| Crystal | Space group | Case | Functional | Remark | Result |
|---|---|---|---|---|---|
| amorphous mixed oxide of indium, gallium and zinc in the atomic proportions 1:1:4 | - | Zn atom (with a share of the trapped electrons; neighbours O at 1.96, 2.09 and 2.19 Å; nearest metal Ga at 2.57 Å; 1.72 Å from the defect) at an O vacancy (charge 0; the missing O was bonded to 1 In, 1 Ga and 2 Zn; nearest metals Ga at 1.6 Å, Zn at 1.7 Å, In at 2.4 Å, Zn at 2.6 Å and Zn at 3.3 Å) | HSE06 ΔSCF on r2SCAN geometries | not checked against measurements; a learned potential made the glass | core-level Zn 2p binding-energy shift (relative to its element's mean in the defect-free film) 0.34 eV |
| amorphous mixed oxide of indium, gallium and zinc in the atomic proportions 2:2:1 | - | O atom (bonded to 2 Ga; to 2 Ga and 1 Zn without the defect; 1.34 Å from the defect) at interstitial H (charge -1; as a hydroxyl; nearest metals Zn at 2.3 Å, Ga at 2.4 Å, Ga at 2.4 Å, In at 2.8 Å and In at 2.9 Å) | r2SCAN meta-GGA | not checked against measurements; a learned potential made the glass; it may ionize in a larger cell; metals trap two of the electrons, and in HSE06 such forms are almost never as stable as charge +1; without the cell's charged background, about 0.2 eV higher per unit of positive charge; with the core hole its sign may differ | initial-state O 1s binding-energy shift (relative to its element's mean in the defect-free film) -0.55 eV; initial-state O 1s binding-energy shift (relative to the same atom without the defect) -1.11 eV |
| PF5(ads) on clean Cu(111) | - | molecular adsorption, coverage 1.14 nm⁻² | vdW-DF2 | the same calculation in r2SCAN+rVV10 missed its lab check | adsorption energy (negative if bound) -0.21 eV |
| decomposition of surface-bound HCO to surface-bound CO and hydrogen adatom on Co(0001) | - | - | RPBE//rev-vdW-DF2 | not checked against measurements | reaction energy (each species adsorbed separately) -1.19 eV |
| Al(C2H5)3 adsorbed on Al-terminated RuAl(100) precovered with 4.7 C2H5 per nm² | - | 1.07 nm² cell | RPBE//rev-vdW-DF2 | the same calculation in rev-vdW-DF2 missed its lab check on clean surfaces | adsorption energy (negative if bound) 0.52 eV |
| SiI3N(C(CH3)(NCH3))(CH3)_ad → Me-amd_ad + SiI3_ad at the (011) surface of IrSi (Si-terminated, axis convention b < a < c) | - | Me-amd: N,N'-dimethylacetamidinate | harmonic transition-state theory on optB88-vdW//rev-vdW-DF2 | the same calculation in rev-vdW-DF2 missed its lab check on barriers; the path may rise further; a lower path, on which other bonds change too, may exist; only an estimate, as no saddle converged; further bonds break past the saddle | log10 of the backward rate constant in s⁻¹ (300 °C, per site at unit coverages) -9.7; log10 of the reaction probability per collision from the gas (300 °C) -0.1 |
| product complex of the gas-phase protolysis InCp + HCOOH → In(HCOO) + CpH | - | singlet state | ωB97X-D3(BJ) | - | entropy at 298 K and 1 bar relative to the separated reactants -124.8 J/(mol K); total Hirshfeld charge on the first reactant's atoms 0.39 e |
| Sn on Ga's site with added H near the interface of amorphous HfO2 on amorphous InGa3Zn2O8 | - | 1.4 Å into the amorphous InGa3Zn2O8 from interface 1 | TASK | one site in one model; one charge is only metastable; the glass itself may hold the carrier; the passivant doesn't stay bonded at the defect; includes a wider rearrangement of the stack; the same calculation in HSE06 missed its lab check | transition level above valence band of amorphous InGa3Zn2O8 (+2/0) 3.35 eV |
| low-density a-InGaZnO4 model with ρ = 5.24 g·cm⁻³ | - | O atom (bonded to 1 In, 1 Ga and 1 Zn; 3.03 Å from the defect) at an O vacancy holding two H (charge +2; as one H on metal and a hydroxyl; the missing O was bonded to 2 Ga and 1 Zn; nearest metals Ga at 1.9 Å, Ga at 1.9 Å, Zn at 2.6 Å, In at 3.6 Å and Ga at 3.8 Å) | LAK on r2SCAN geometries | such values missed their lab check; a learned potential made the glass | quadrupole coupling C_Q of ¹⁷O 4.94 MHz |
| e + NBr3 → Br + NBr2+ + 2e (dissociative ionization, gas phase) | - | - | CCSD(T)//ωB97X-D3(BJ) | not checked against measurements | thermochemical threshold energy at 0 K 10.70 eV |
| (0001) surface of fluorinated α-Al2O3, 15.3 F atoms/nm² | - | ligand transfer F* + TiCl4 → Cl* + TiFCl3, which hands Cl to a top Al atom (originally bonded to 3 O and 3 F), 1.37 nm² surface cell | rev-vdW-DF2//r2SCAN+rVV10 | not checked against measurements | adsorption energy before reaction (negative if bound) -0.28 eV; reaction energy (from the separated reactants to the separated products, in the surface's lowest form found) 0.90 eV |
| gaseous MoO2(NMe2)⁻ | - | singlet, anion of: (dimethylamido)dioxomolybdenum | ωB97M-V//ωB97X-D3(BJ) | - | electronic energy of the triplet relative to the singlet 0.32 eV |
| Ir | Fm-3m, #225 | unsupported (110) film with a thickness of 0.68 nm, made, 5-atomic-layer slab, ordered H adsorption on the top side at a coverage of 9.5 × 10¹⁴ atoms/cm² | PBEsol on rescaled r2SCAN geometries | functionals differ widely on its moments | largest atomic magnetic moment 0.00 μB |
| polar orthorhombic (space group No. 29) HfO2 with Sc on 6.25% of cation sites, compensating V_O on 1.56% and uncompensated V_O on 3.12% of O sites | - | at zero stress, single quasirandom Hf30Sc2O61 supercell without domain walls, tensor axes: 1 long axis, 3 along P (P = 0 in fluorite) | HSE06 hybrid DFT | not checked against measurements | elastic constant C11 354 GPa; elastic constant C22 394 GPa; elastic constant C33 391 GPa; elastic constant C23 129 GPa; elastic constant C13 104 GPa; elastic constant C12 138 GPa |
| transition state in the aqueous cleavage of the Sn-O bond of Sn(OH)3-OGa(OH)2(H2O) (a cluster model of an oxide of In, Ga, Zn or Sn, such as IGZO or ITO) by water | - | 3 further explicit waters, in pure water, hydrolysis; at this point: Sn-O breaks | ωB97M-V/SMD//B3LYP-D4 | - | Sn-O Wiberg bond order (bond to the leaving group) 0.06; intrinsic atomic orbital charge on the central Sn 1.97 e; intrinsic atomic orbital charge on the leaving O -0.90 e |
| amorphous-phase In2O3 | - | In atom (neighbours O at 2.11, 2.13, 2.14, 2.14 and 2.25 Å; nearest metal In at 3.18 Å; 2.17 Å from the defect) at an O vacancy (charge +1; the missing O was bonded to 4 In; nearest metals In at 1.9 Å, In at 2.2 Å, In at 2.2 Å, In at 2.7 Å and In at 4.0 Å) | r2SCAN meta-GGA | not checked against measurements; a learned potential made the glass; it may ionize in a larger cell; this method's Ga and In couplings were 30 to 70% too small in two measured radicals; the isotropic part lacks core polarization; this form is never the stable one in HSE06 | isotropic ¹¹⁵In hyperfine coupling 183 MHz; principal ¹¹⁵In hyperfine value (smallest in size) 174 MHz; principal ¹¹⁵In hyperfine value (middle in size) 176 MHz; principal ¹¹⁵In hyperfine value (largest in size) 201 MHz |